Computed values

[PW6B95-D3(BJ)//ωB97X-D3(BJ)] gas-phase ligand exchange between Ir(acac)(CO)₂ and BH₃ forming IrH(CO)₂ and BH₂OC(CH₃)(CHC(CH₃)(O)), acac: acetylacetonate (remark: not checked against measurements): ΔrH(298 K) = -0.6 kJ/mol
[ωB97M(2)//PBE0-D3(BJ)] gas-phase reaction InCl2(NH2) → InCl2 + NH2 (remark: not checked against measurements): bond dissociation enthalpy, ΔH_298 = 295.7 kJ/mol
[rev-vdW-DF2//r2SCAN+rVV10] CO₂ adsorbed on Cl-terminated Si(100)-(2×1) with one Cl per dimer atom, molecularly adsorbed at 0.85 per nm² (remark: not checked against measurements): adsorption energy (negative if bound) = -0.12 eV
[r2SCAN+rVV10] free-standing (1̄01) slab of monoclinic (P21/c) Hf₀.₅Zr₀.₅O₂ with 10 cation layers, bare, with alternating planes of hafnium and zirconium (remark: not checked against measurements): average surface M–O_2c bond length = 2.01 Å, average net atomic charge (Bader) of surface oxygen with 2 cation neighbors = -1.27 e, average surface M–O_3c bond length = 2.11 Å, average net atomic charge (Bader) of surface oxygen with 3 cation neighbors = -1.31 e